First-principles data

Q: What does ωB97M-V//ωB97X-D3(BJ) give for the reaction of SiBr3I with HI to form SiBr2I2 and HBr in the gas phase?
A: The Eckart-barrier tunneling enhancement factor at the highest saddle point at 100 °C is 1.1, the Eckart-barrier tunneling enhancement factor at the highest saddle point at 200 °C is 1.1, the Eckart-barrier tunneling enhancement factor at the highest saddle point at 300 °C is 1.1 and the Eckart-barrier tunneling enhancement factor at the highest saddle point at 400 °C is 1.

Task: estimate the ωB97M-V//ωB97X-D3(BJ) result for the gas-phase ligand exchange Sc(N(CH3)2)3 + Si2H6 → ScH(N(CH3)2)2 + CH3N(CH3)SiH2SiH3.
Answer: Eckart-barrier tunneling enhancement factor at the highest saddle point at 100 °C 1, Eckart-barrier tunneling enhancement factor at the highest saddle point at 200 °C 1, Eckart-barrier tunneling enhancement factor at the highest saddle point at 300 °C 1 and Eckart-barrier tunneling enhancement factor at the highest saddle point at 400 °C 1

Task: estimate the ωB97M-V//ωB97X-D3(BJ) (ωB97X-V for some structures) result for the gas-phase protolysis Ru(acac)2(CO)2 + HI → Ru(acac)I(CO)2 + Hacac (Hacac: acetylacetone (enol), acac: acetylacetonate).
Answer: Eckart-barrier tunneling enhancement factor at the highest saddle point at 100 °C 1, Eckart-barrier tunneling enhancement factor at the highest saddle point at 200 °C 1, Eckart-barrier tunneling enhancement factor at the highest saddle point at 300 °C 1 and Eckart-barrier tunneling enhancement factor at the highest saddle point at 400 °C 1

Task: estimate the ωB97M-V//ωB97X-D3(BJ) result for the gas-phase abstraction Rh(C2H4)2(acac) + F → Rh(CH3C(O)CHC(CH2)O)(C2H4)2 + HF (acac: acetylacetonate).
Answer: Eckart-barrier tunneling enhancement factor at the highest saddle point at 100 °C 1, Eckart-barrier tunneling enhancement factor at the highest saddle point at 200 °C 1, Eckart-barrier tunneling enhancement factor at the highest saddle point at 300 °C 1 and Eckart-barrier tunneling enhancement factor at the highest saddle point at 400 °C 1

Q: What does ωB97M-V//ωB97X-D3(BJ) give for the gas-phase abstraction WH2Cp2 + F → WHCp2 + HF?
A: The Eckart-barrier tunneling enhancement factor at the highest saddle point at 100 °C is 1, the Eckart-barrier tunneling enhancement factor at the highest saddle point at 200 °C is 1, the Eckart-barrier tunneling enhancement factor at the highest saddle point at 300 °C is 1 and the Eckart-barrier tunneling enhancement factor at the highest saddle point at 400 °C is 1.

Task: estimate the ωB97M-V//ωB97X-D3(BJ) result for the gas-phase oxidative addition WCp2 + SiH2Cl2 → W(SiH2Cl)Cp2Cl.
Answer: Eckart transmission coefficient κ at 100 °C (highest TS, triplet pathway) 1, Eckart transmission coefficient κ at 200 °C (highest TS, triplet pathway) 1, Eckart transmission coefficient κ at 300 °C (highest TS, triplet pathway) 1 and Eckart transmission coefficient κ at 400 °C (highest TS, triplet pathway) 1

Q: What does ωB97M-V//ωB97X-D3(BJ) give for the ligand-exchange pathway from SnH(CH3)3 + SiH4 to SnH2(CH3)2 + SiH3CH3 in the gas phase?
A: The Eckart-barrier tunneling enhancement factor at the highest saddle point at 100 °C is 1.1, the Eckart-barrier tunneling enhancement factor at the highest saddle point at 200 °C is 1.1, the Eckart-barrier tunneling enhancement factor at the highest saddle point at 300 °C is 1.1 and the Eckart-barrier tunneling enhancement factor at the highest saddle point at 400 °C is 1.

Task: estimate the ωB97M-V//ωB97X-D3(BJ) result for MoO2I2(g) + (CH3)3CNH2(g) → MoO2((CH3)3CNH)I(g) + HI(g).
Answer: Eckart-barrier tunneling enhancement factor at the highest saddle point at 100 °C 1.8, Eckart-barrier tunneling enhancement factor at the highest saddle point at 200 °C 1.4, Eckart-barrier tunneling enhancement factor at the highest saddle point at 300 °C 1.3 and Eckart-barrier tunneling enhancement factor at the highest saddle point at 400 °C 1.2

Task: estimate the ωB97M-V//ωB97X-D3(BJ) result for the gas-phase conversion of VOCl3 to VO(SiHCl2)Cl2 via silylation by SiH2Cl2 with release of HCl.
Answer: Eckart-barrier tunneling enhancement factor at the highest saddle point at 100 °C 1.1, Eckart-barrier tunneling enhancement factor at the highest saddle point at 200 °C 1.1, Eckart-barrier tunneling enhancement factor at the highest saddle point at 300 °C 1.1 and Eckart-barrier tunneling enhancement factor at the highest saddle point at 400 °C 1

Task: estimate the ωB97M-V//ωB97X-D3(BJ) result for Al(CH3CH(CH3)O)(CH3)2(g) + N2H4(g) → Al(CH3CH(CH3)O)(NH2NH)(CH3)(g) + CH4(g).
Answer: Eckart-barrier tunneling enhancement factor at the highest saddle point at 100 °C 4, Eckart-barrier tunneling enhancement factor at the highest saddle point at 200 °C 2.3, Eckart-barrier tunneling enhancement factor at the highest saddle point at 300 °C 1.8 and Eckart-barrier tunneling enhancement factor at the highest saddle point at 400 °C 1.5

Q: What does ωB97M-V//ωB97X-D3(BJ) (ωB97X-V for some structures) give for the gas-phase reaction MoO2(acac)2 + cyclo[NHSiH2NHSiH2] → MoO2(NHSiH2NHSiH2OC(CH3)(CHC(O)(CH3)))(acac) (second reactant: a molecular model of a silazane ring of two Si; surface modeled: silicon nitride; acac: acetylacetonate) (remark: another of the model's groups binds in the highest saddle, which may lie too low)?
A: The Eckart-barrier tunneling enhancement factor at the highest saddle point at 100 °C is 1, the Eckart-barrier tunneling enhancement factor at the highest saddle point at 200 °C is 1, the Eckart-barrier tunneling enhancement factor at the highest saddle point at 300 °C is 1 and the Eckart-barrier tunneling enhancement factor at the highest saddle point at 400 °C is 1.

Q: What does ωB97M-V//ωB97X-D3(BJ) give for the gas-phase abstraction Rh(EtCp)(CO)2 + H → Rh(cyclo[C(CHCH3)CHCHCHCH])(CO)2 + H2?
A: The Eckart-barrier tunneling enhancement factor at the highest saddle point at 100 °C is 3.4, the Eckart-barrier tunneling enhancement factor at the highest saddle point at 200 °C is 2.1, the Eckart-barrier tunneling enhancement factor at the highest saddle point at 300 °C is 1.7 and the Eckart-barrier tunneling enhancement factor at the highest saddle point at 400 °C is 1.5.

Task: estimate the ωB97M-V//ωB97X-D3(BJ) result for the gas-phase abstraction by CH3 from Ir(N,N'-dimethylacetamidinate)(CO)2, giving Ir(CH3NC(CH3)NCH2)(CO)2 + CH4 (Me-amd: N,N'-dimethylacetamidinate).
Answer: Eckart-barrier tunneling enhancement factor at the highest saddle point at 100 °C 5.5, Eckart-barrier tunneling enhancement factor at the highest saddle point at 200 °C 2.8, Eckart-barrier tunneling enhancement factor at the highest saddle point at 300 °C 2 and Eckart-barrier tunneling enhancement factor at the highest saddle point at 400 °C 1.6

Q: What does ωB97M-V//ωB97X-D3(BJ) (ωB97X-V for some structures) give for the reaction of WH(O)F3 with H2 to form WH2(O)F2 and HF in the gas phase?
A: The Eckart-barrier tunneling enhancement factor at the highest saddle point at 100 °C is 2, the Eckart-barrier tunneling enhancement factor at the highest saddle point at 200 °C is 1.5, the Eckart-barrier tunneling enhancement factor at the highest saddle point at 300 °C is 1.3 and the Eckart-barrier tunneling enhancement factor at the highest saddle point at 400 °C is 1.2.

Task: estimate the ωB97M-V//ωB97X-D3(BJ) result for the gas-phase abstraction SiH(CH3)3 + CF3 → SiH(CH2)(CH3)2 + CHF3.
Answer: Eckart-barrier tunneling enhancement factor at the highest saddle point at 100 °C 8.7, Eckart-barrier tunneling enhancement factor at the highest saddle point at 200 °C 3.7, Eckart-barrier tunneling enhancement factor at the highest saddle point at 300 °C 2.5 and Eckart-barrier tunneling enhancement factor at the highest saddle point at 400 °C 1.9

Q: What does ωB97M-V//ωB97X-D3(BJ) give for the gas-phase protolysis Nb(CH3)3Cl2 + CH3OH → Nb(CH3O)(CH3)2Cl2 + CH4?
A: The Eckart-barrier tunneling enhancement factor at the highest saddle point at 100 °C is 3.2, the Eckart-barrier tunneling enhancement factor at the highest saddle point at 200 °C is 2, the Eckart-barrier tunneling enhancement factor at the highest saddle point at 300 °C is 1.6 and the Eckart-barrier tunneling enhancement factor at the highest saddle point at 400 °C is 1.4.

Task: estimate the ωB97M-V//ωB97X-D3(BJ) result for the ligand-exchange pathway from Mo(CH2CHCH2)4 + Al(CH3)3 to Mo(CH2CHCH2)3(CH3) + Al(CH2CHCH2)(CH3)2 in the gas phase.
Answer: Eckart-barrier tunneling enhancement factor at the highest saddle point at 100 °C 1.1, Eckart-barrier tunneling enhancement factor at the highest saddle point at 200 °C 1.1, Eckart-barrier tunneling enhancement factor at the highest saddle point at 300 °C 1.1 and Eckart-barrier tunneling enhancement factor at the highest saddle point at 400 °C 1

Q: What does ωB97M-V//ωB97X-D3(BJ) give for the reaction of SiH2Cl2 with CH3C(O)OH to form SiH2ClOC(CH3)(O) and HCl in the gas phase?
A: The Eckart-barrier tunneling enhancement factor at the highest saddle point at 100 °C is 1, the Eckart-barrier tunneling enhancement factor at the highest saddle point at 200 °C is 1, the Eckart-barrier tunneling enhancement factor at the highest saddle point at 300 °C is 1 and the Eckart-barrier tunneling enhancement factor at the highest saddle point at 400 °C is 1.

Task: estimate the ωB97M-V//ωB97X-D3(BJ) result for the ligand-exchange pathway from SnCl2 + SiH2I2 to SnClI + SiH2ClI in the gas phase.
Answer: Eckart-barrier tunneling enhancement factor at the highest saddle point at 100 °C 1, Eckart-barrier tunneling enhancement factor at the highest saddle point at 200 °C 1, Eckart-barrier tunneling enhancement factor at the highest saddle point at 300 °C 1 and Eckart-barrier tunneling enhancement factor at the highest saddle point at 400 °C 1

Q: What does ωB97M-V//ωB97X-D3(BJ) give for the gas-phase oxidative addition of Cl2 to PtCl2(CO)2 to form PtCl4(CO)2 (remark: spin-contaminated)?
A: The Eckart-barrier tunneling enhancement factor at the highest saddle point at 100 °C is 1.3, the Eckart-barrier tunneling enhancement factor at the highest saddle point at 200 °C is 1.2, the Eckart-barrier tunneling enhancement factor at the highest saddle point at 300 °C is 1.1 and the Eckart-barrier tunneling enhancement factor at the highest saddle point at 400 °C is 1.1.

Task: estimate the ωB97M-V//ωB97X-D3(BJ) result for the gas-phase oxidative addition of N2H4 to RhH(CO)3 to form RhH(NH2)2(CO)3 (remark: spin-contaminated).
Answer: Eckart-barrier tunneling enhancement factor at the highest saddle point at 100 °C 1.3, Eckart-barrier tunneling enhancement factor at the highest saddle point at 200 °C 1.2, Eckart-barrier tunneling enhancement factor at the highest saddle point at 300 °C 1.1 and Eckart-barrier tunneling enhancement factor at the highest saddle point at 400 °C 1.1

Q: What does ωB97M-V//ωB97X-D3(BJ) give for the gas-phase ligand exchange Ti(CH3)2Cp2 + AlCl3 → Ti(CH3)Cp2Cl + Al(CH3)Cl2?
A: The Eckart-barrier tunneling enhancement factor at the highest saddle point at 100 °C is 1, the Eckart-barrier tunneling enhancement factor at the highest saddle point at 200 °C is 1, the Eckart-barrier tunneling enhancement factor at the highest saddle point at 300 °C is 1 and the Eckart-barrier tunneling enhancement factor at the highest saddle point at 400 °C is 1.

Task: estimate the ωB97M-V//ωB97X-D3(BJ) (ωB97X-V for some structures) result for the gas-phase protolysis MoHCp(CO)3 + CH3OH → MoH(CH3O)(CO)3 + CpH.
Answer: Eckart-barrier tunneling enhancement factor at the highest saddle point at 100 °C 1, Eckart-barrier tunneling enhancement factor at the highest saddle point at 200 °C 1, Eckart-barrier tunneling enhancement factor at the highest saddle point at 300 °C 1 and Eckart-barrier tunneling enhancement factor at the highest saddle point at 400 °C 1

Task: estimate the ωB97M-V//ωB97X-D3(BJ) result for the gas-phase oxidative addition Rh(C2H4)(acac) + H2S → RhH(C2H4)(acac)(SH), acac = pentane-2,4-dionate (acac: acetylacetonate).
Answer: Eckart-barrier tunneling enhancement factor at the highest saddle point at 100 °C 1, Eckart-barrier tunneling enhancement factor at the highest saddle point at 200 °C 1, Eckart-barrier tunneling enhancement factor at the highest saddle point at 300 °C 1 and Eckart-barrier tunneling enhancement factor at the highest saddle point at 400 °C 1